* Hf4NbC4N (R-3m), V substituting for Hf (next to 6 C), 1 in 16: DFT-r2SCAN lattice parameter a 3.234 Å, lattice parameter c 39.44 Å, doped-site bond distance d_avg, averaged over the 6 nearest neighbours 2.251 Å, volume change per atom -1.287 %
* Ga₄Ir₂RuSr (R3̄m), Ca replacing Sr (Ca_{Sr}), 1 in 4: DFT-r2SCAN lattice parameter a 4.207 Å, lattice parameter c 27.34 Å, doped-site bond distance d_avg, averaged over the 6 nearest neighbours 3.151 Å, volume change per atom -1.212 %
* ordered W₀.₅Mo₀.₅P₁.₂₅As₀.₇₅ (Cm): DFT-r2SCAN lattice parameter a 15.31 Å, length of lattice vector b 3.214 Å, lattice parameter c 10.23 Å
* AlAs₆Ga₂In₃ (P2), Pb replacing In (Pb_{In}) (site 2 of 2), 1 in 6: DFT-r2SCAN lattice parameter a 5.906 Å, length of lattice vector b 5.982 Å, lattice parameter c 9.317 Å, doped-site bond distance d_avg, averaged over the 4 nearest neighbours 2.760 Å, volume change per atom 1.959 %
* alpha-O₅V₂ (Pmmn), Ge replacing O (Ge_{O}) (1-fold site), 1 in 20: DFT-PBEsol lattice parameter a 3.549 Å, length of lattice vector b 11.65 Å, lattice parameter c 4.409 Å, average distance from the impurity site to its closest neighbour 1.891 Å, volume change per atom 2.453 %
* LiNbO3-type O₃SnZn, Ru replacing Zn (Ru_{Zn}), 1 in 8: DFT-r2SCAN lattice parameter a 5.287 Å, lattice parameter c 14.00 Å, doped-site bond distance d_avg, averaged over the 3 nearest neighbours 2.125 Å, volume change per atom 0.516 %
* As₂La₄SeSi (P2/m), P replacing Si (P_{Si}), 12.5% P: DFT-r2SCAN lattice parameter a 7.578 Å, length of lattice vector b 4.374 Å, lattice parameter c 7.585 Å, doped-site bond distance d_avg, averaged over the 6 nearest neighbours 3.066 Å, volume change per atom -0.289 %
* Sc2TiZnN (P4/mmm): DFT-r2SCAN lattice parameter a 4.356 Å, lattice parameter c 4.136 Å